C16H14N2O4S (P2_1) by r2SCAN+rVV10 => per-atom electron population of the occupied C(2p) states 2.8, DOS-weighted average of E − E_VBM over occupied C 2p states -4.69 eV, per-atom electron population of the occupied H(1s) states 0.7, DOS-weighted average of E − E_VBM over occupied H 1s states -5.54 eV, per-atom electron population of the occupied O(2p) states 4.6, DOS-weighted average of E − E_VBM over occupied O 2p states -3.87 eV
K2CaSnS4 (I-42m) by r2SCAN+rVV10 => formation energy -1.41 eV atom⁻¹
PdCu2Ga2 (C2/m) by DFT (r2SCAN) => shortest Cu–Ga distance 2.57 Å, shortest Pd–Ga distance 2.61 Å
Ag2MnS3 (Cc) by DFT (r2SCAN) => per-atom electron population of the occupied Ag(4d) states 9.7, occupied Ag 4d band center relative to the Fermi level -3.65 eV, per-atom electron population of the occupied Mn(3d) states 5.3, occupied Mn 3d band center relative to the Fermi level -3.07 eV, per-atom electron population of the occupied S(3p) states 4.8, occupied S 3p band center relative to the Fermi level -3.22 eV
Au5Zn2 (Ibam) by DFT (r2SCAN) => 450 nm reflectance 65 %, 550 nm reflectance 69 %, 633 nm reflectance 75 %, 650 nm reflectance 76 %
TaSbS4 (P2/m) by r2SCAN+rVV10 => elastic modulus c44 4.7 GPa, elastic modulus c55 7.9 GPa, elastic modulus c66 58.8 GPa, elastic modulus c15 1.0 GPa, elastic modulus c25 -1.6 GPa, elastic modulus c35 -0.2 GPa
Sr2CaPt7B2 (R-3m) by DFT (r2SCAN) => bulk modulus K 144 GPa
Ba3ZnP3 (Cmce) by r2SCAN+rVV10 => volume 30.1 Å^3/atom
RuPdAl2 (P4/mmm) by DFT (r2SCAN) => formation energy -0.90 eV atom⁻¹
Sr6ZrO8 (Fm-3m) by DFT (r2SCAN) => B/G 1.59, longitudinal wave velocity 6.01 km/s, transverse acoustic velocity 3.52 km/s, average sound velocity 3.90 km/s, T_Debye 448 K, κ_ph,min 1.1 W/(m K)
Ca3Mg2Cu7 (R-3m) by DFT (r2SCAN) => electronic DOS at the Fermi energy 0.51 per eV per atom
Mg5Zn2In (I4/mcm) by DFT (r2SCAN) => optical dielectric constant (real part, 633 nm) -29, ε_2 at 633 nm 18